Calculated properties

At the r2SCAN level, the (331) surface of VRuP (F-43m) (remark: may be polar) shows a surface energy of 2.2 J/m2.

According to r2SCAN, Cs2Rb2Mg3Br4Cl6 (#64) has a theoretical band gap of 5.3 eV.

At the Boltzmann equation in r2SCAN+U level, Cs3Cu5O4 (#14) shows a share of the lattice thermal conductivity that is tunnelling between modes at 300 K by the Boltzmann equation in r2SCAN+U of 34.47 %, a ratio of the best direction's lattice thermal conductivity to the worst's at 300 K by the Boltzmann equation in r2SCAN+U of 1.29, a lattice thermal conductivity in its worst direction at 300 K by the Boltzmann equation in r2SCAN+U of 0.48 W/(m K), a mean width of the phonons, as a share of their frequency, at 300 K by the Boltzmann equation in r2SCAN+U of 3.41 % and a mean lattice thermal conductivity in r2SCAN+U at 300 K of 0.55 W/(m K).

At the r2SCAN+U level, Rb4FeCrO8 (#31) (remark: the magnetic order is undecided) shows a net moment of 0.1 μB/atom.